DFT results

r2SCAN meta-GGA predicts that Hf₂TaPt₆ intermetallic in Cmcm, No. 63 has a net moment of 0.00 μB per atom.
Boltzmann equation in r2SCAN, with Te's mass set to 32.1 gives cesium cadmium gallium telluride (Cs₃CdGaTe₄) in P2₁2₁2₁, No. 19 (temperature: 300, mass of: Te, mass: 32.1) a mean width of the phonons, as a share of their frequency, at 300 K by the Boltzmann equation in r2SCAN, with one element's mass changed of 9.94 %.
HSE06 hybrid DFT gives TeSe₂ in P2/c, No. 13 a calculated band gap of 1.36 eV.
r2SCAN meta-GGA gives DyScSb2 in R-3m a resistivity at 300 K of 19.1 μΩ cm.